compound; space group; method; lowest optical phonon at the zone centre (negative if imaginary) [cm⁻¹]
Au2BrI; P-421m, no. 113; PET-MAD-S 1.6+D3(BJ) (machine-learned potential); 21.56